* Br/Si(100)-(2×1) (two Br per dimer, one on each atom), one impact of a neutral 50 eV Ar atom, incident at 75° from the normal, on a line that passes 1.18 Å from Br 2.1 Å above the top and 0.66 Å from Br 2.1 Å above the top, slab at 0 K: r2SCAN molecular dynamics (remark: one trajectory, not a mean) Ar projectile depth at deepest penetration (from the topmost host atom, positive downward) -3.27 angstrom, closest approach d_min of the incident particle to any Br atom 1.85 angstrom, max. recoil KE of any Si slab atom 1.02 eV, max. recoil KE of any Br slab atom 2.88 eV
* rearranged a-Si3N4 + F + NH system, one impact of a neutral 15 eV Ar atom, normal incidence, impact parameter 1.77 Å to H (0.7 Å above the top) and 1.30 Å to N (at the top), slab at 0 K: r2SCAN molecular dynamics (remark: one trajectory, not a mean; a learned potential made the glass) Ar projectile depth at deepest penetration (from the topmost host atom, positive downward) -0.20 angstrom, closest approach d_min of the incident particle to any F atom 2.74 angstrom, closest approach d_min of the incident particle to any H atom 2.07 angstrom, closest approach d_min of the incident particle to any N atom 1.99 angstrom, closest approach d_min of the incident particle to any Si atom 2.08 angstrom, max. recoil KE of any Si slab atom 0.61 eV